Simulation summary

crystal, space group, system, theory, remark, result
V_O with added H near the a-HfO₂/a-SiO₂ interface, -, "z = 2.7 Å into amorphous HfO₂, with z = 0 at interface 1", HSE06 hybrid DFT, one site in one model; includes a wider rearrangement of the stack; a lower structure may be missing; the passivant doesn't stay bonded at the defect; not checked against measurements, binding energy (positive if bound) relative to a free H atom (charge +2 before and after) 1.02 eV
wurtzite AlN, P63mc, "Zn on Al's site next to Zr on Al's site, in its lowest form at each charge", DD-r2SCAN, not checked against measurements, "relaxation volume (charge +1, Fermi level at the valence band top) 12.4 Å³; relaxation volume (charge +1, Fermi level at the conduction band bottom) 19.5 Å³; slope of the formation energy with tensile biaxial strain in the (001) plane (charge +1, Fermi level at the valence band top) -263 meV/%; slope of the formation energy with tensile strain under uniaxial stress along [100] (charge +1, Fermi level at the valence band top, minimum over orientations) -94 meV/%; slope of the formation energy with tensile strain under uniaxial stress along [100] (charge +1, Fermi level at the valence band top, maximum over orientations) -93 meV/%"
In-Zn-O in the amorphous phase (In:Zn at. ratio 1:2), -, "Zn atom (bonded to 4 O; 3.31 Å from the defect) at an O vacancy (charge +2; the missing O was bonded to 2 In and 2 Zn; nearest metals Zn at 1.7 Å, In at 2.2 Å, In at 2.3 Å, Zn at 2.9 Å and Zn at 3.2 Å)", LAK on r2SCAN geometries, such values missed their lab check; a learned potential made the glass, quadrupole coupling C_Q of ⁶⁷Zn 25.8 MHz
zinc-blende GaAs, F-43m, "Te on As's site next to a vacancy of Ga, net spin 1 μB at charge -1 and 0 μB at charge -2", DD-r2SCAN + one-dimensional multiphonon theory with HSE06 coupling, "from an extrapolated curve; other routes probably dominate; such values missed their lab check badly, and real capture can be far faster", direct multiphonon capture cross-section at 300 K (electron capture at charge -1) 4e-20 cm²
CH₃* dissociating into CH₂* and H* on Al/Co-terminated CoAl (110) precovered with 7.7 CH₃ per square nanometre, -, surface cell area 0.91 nm², optB88-vdW//rev-vdW-DF2, not checked against measurements; the program warned about an electronic state, reaction energy (each species adsorbed separately) 0.20 eV
"antipolar Pbca phase of ZrO₂ with 3.12% of the cations replaced by Y, another 3.12% by Gd and 1.56% of the O atoms removed for charge compensation", -, "relaxed lattice parameters and positions (zero stress), one Zr₃₀YGdO₆₃ SQS, no configurational averaging", DFT-LDA, not checked against measurements, energy relative to the polar Pca21 phase -8.4 meV per formula unit
Ta_Ga-doped α-Ga₂O₃ (R-3c) at 3.12% Ga-site occupancy (1.3×10^21 cm^-3), -, "periodic charge-neutral dopants, lattice of the undoped crystal from r2SCAN, site point group 1, no spin-orbit coupling", TASK on r2SCAN geometries, "not checked against measurements; another form is close in energy, and other methods may prefer it; dopant states pin the Fermi level, so the carrier count is an estimate", mean energy of the second-lowest majority-spin Ta d level in the conduction band (above the valence band edge) 5.56 eV; bottom of the second-lowest majority-spin Ta d level in the conduction band (above the valence band edge) 5.51 eV; top of the second-lowest majority-spin Ta d level in the conduction band (above the valence band edge) 5.63 eV; filling of the second-lowest majority-spin Ta d level in the conduction band 27 %; share on Ta of the second-lowest majority-spin Ta d level in the conduction band 66 %
O vacancy with added H near the interface of orthorhombic Hf₀.₅Zr₀.₅O₂(100) on amorphous SiO₂, -, depth into orthorhombic Hf₀.₅Zr₀.₅O₂ from interface 1: 5.9 Å, r2SCAN meta-GGA, one site in one model; not checked against measurements, passivation reaction energy (negative if exothermic) exchanging atoms with H2 molecules (Fermi level at mid-gap of orthorhombic Hf0.5Zr0.5O2) -0.82 eV
α-cristobalite SiO2(101) with 4.9 single silanols per nm², -, "band of the rock of CH3 bonded to N (mixed with the antisymmetric deformation of CH3 bonded to N; Si-N stretch of N bonded to two C and Si; the highest in wavenumber of 4 such; one mode per cell) at the reacting site after the step O-H* + SiMe2(NMe2)2 → O-SiMe(NMe2)2* + CH4, 1.6 nm² cell", DFT (PBEsol), such values missed their lab check in r2SCAN+rVV10; the product may have lower forms, harmonic wavenumber 1285 cm-1
[Ru(C₃H₄N₂)₂(H₂O)₄]³⁺(aq) ⇌ [Ru(C₃H₄N₂)₂(OH)(H₂O)₃]²⁺(aq) + H⁺(aq), -, "ligand, in any protonation state: imidazole", r2SCAN-D4/SMD//B3LYP-D4 with no outer waters and a literature proton hydration energy, the same calculation in ωB97M-V/SMD missed its lab check; the method's mean absolute error on like measurements is 4.0 log units, pKa at 25 °C -6.3
Ga-Zn-O in the amorphous phase (Ga:Zn at. ratio 1:1), -, "Ga atom (neighbours O at 1.87, 1.89, 1.92, 1.95 and 2.19 Å; nearest metal Zn at 2.85 Å; 4.44 Å from the defect) at an O vacancy holding one H (charge 0; as H on metal; the missing O was bonded to 2 Ga and 1 Zn; nearest metals Ga at 1.8 Å, Ga at 1.8 Å, Ga at 3.5 Å, Zn at 3.6 Å and Zn at 3.6 Å)", HSE06 on r2SCAN geometries, a learned potential made the glass; this form is never the stable one in HSE06, net s spin on the atom (in its PAW sphere) 0.002 electrons; net p spin on the atom (in its PAW sphere) 0.001 electrons; net d spin on the atom (in its PAW sphere) 0.000 electrons
gallium nitride, -, "V_{Ga}-Fᵢ pair, net magnetization 1 μB (q = -1), 0 μB (q = -2)", DD-r2SCAN, "from an extrapolated curve; such barriers missed their lab check, and real ones can be far lower", classical capture barrier from the configuration-coordinate curves (hole capture at charge -2) 1.42 eV